* amorphous mixed oxide of indium, gallium and zinc in the atomic proportions 3:1:1, In atom (bonded to 4 O; 3.18 Å from the defect) at interstitial H (charge +1; as a hydroxyl; nearest metals In at 2.6 Å, Ga at 2.7 Å, In at 2.7 Å, In at 2.9 Å and In at 3.0 Å): DFT-r2SCAN (remark: such values missed their lab check, which had only other elements; a learned potential made the glass; the sign means little, as η is near 1) quadrupole coupling constant C_Q of ¹¹⁵In -296 MHz, asymmetry parameter η of the electric field gradient tensor 0.95